Ba4SrGe2N6 (110) surface (#9) by r²SCAN (remark: may be polar) -> γ_surf 0.78 J/m^2
Mg2Mo3O8 (P63mc) by DD-r2SCANH with spin-orbit coupling -> computed band gap 3.38 eV
GaBCH3F3 (#164), gap: G0W0 by G₀W₀@r2SCAN -> computed G0W0 direct quasiparticle gap 8.63 eV
Rb3Ta3O6(BO3)2 (#189) by r²SCAN -> ρ 6.29 g/cm3, atomization energy per atom 6.48 eV per atom